DFT results

wurtzite GaN (space group P63mc), Be on Ga's site next to Fe on Ga's site, charge -1, spin 5/2, about C1 symmetry, nucleus: Ga with 4 N at 1.93 to 1.97 Å, 3.12 Å from the atom with the most spin, mean of 2 alike by r2SCAN on HSE06 geometries (remark: the isotropic part lacks core polarization; in a test radical the isotropic part was over 25% off the all-electron value) → ⁶⁹Ga isotropic hyperfine coupling 10.6 MHz, b(⁶⁹Ga) (axial hf term, A∥ = a + 2b) 1.15 MHz
zinc-blende gallium phosphide, defect pair of a H interstitial defect and Mg substituting for Ga, charge -1, spin 1/2, about Cs symmetry, nucleus: Ga with 4 P at 2.34 to 2.37 Å and 1 H at 2.61 Å, 3.88 Å from the atom with the most spin, mean of 2 alike by HSE06 (remark: this charge is never the stable one; the isotropic part lacks core polarization) → ⁶⁹Ga isotropic hyperfine coupling 141 MHz, b(⁶⁹Ga) (axial hf term, A∥ = a + 2b) 1.67 MHz
θ-alumina (space group C2/m), defect pair of Mg substituting for Al and Ga substituting for Al, charge 0, spin 1/2, on the Al site with 4 O at a mean 1.77 Å and the Al site with 6 O at a mean 1.93 Å, about C1 symmetry, nucleus: Ga with 4 O at 1.82 to 1.84 Å, part of the defect, 4.23 Å from the atom with the most spin by DD-PBE0 on HSE06 geometries (remark: HSE06, which gave the structure, may spread the hole too far; the isotropic part lacks core polarization) → ⁶⁹Ga isotropic hyperfine coupling -2.12 MHz, b(⁶⁹Ga) (axial hf term, A∥ = a + 2b) 0.22 MHz
cubic gallium arsenide, defect pair of an As-site vacancy and Si substituting for As, charge +1, spin 1/2, about Cs symmetry, nucleus: Ga with 3 As at 2.45 to 2.46 Å, with the most spin by r2SCAN on HSE06 geometries (remark: this charge is never the stable one; the isotropic part lacks core polarization; in a test radical the isotropic part was over 25% off the all-electron value) → ⁶⁹Ga isotropic hyperfine coupling 746 MHz, b(⁶⁹Ga) (axial hf term, A∥ = a + 2b) 71.2 MHz
β-Ga2O3 (space group C2/m), C on O's site next to Cl on O's site, charge 0, spin 1/2, on the O site with 3 Ga at a mean 1.91 Å and the O site with 4 Ga at a mean 2.01 Å, about Cs symmetry, nucleus: Ga with 3 O at 1.84 to 1.88 Å and 1 C at 1.91 Å, 1.91 Å from the atom with the most spin by HSE06 (remark: this charge is never the stable one; the isotropic part lacks core polarization) → ⁶⁹Ga isotropic hyperfine coupling -128 MHz, b(⁶⁹Ga) (axial hf term, A∥ = a + 2b) 6.54 MHz
diamond cubic silicon, defect pair of a Ga substitutional and an Au substitutional, charge -1, spin 1/2, about Cs symmetry, nucleus: Ga with 3 Si at 2.39 Å and 1 Au at 2.65 Å, part of the defect, 3.89 Å from the atom with the most spin by DD-PBE0 on HSE06 geometries (remark: the isotropic part lacks core polarization) → ⁶⁹Ga isotropic hyperfine coupling -20.3 MHz, b(⁶⁹Ga) (axial hf term, A∥ = a + 2b) -2.99 MHz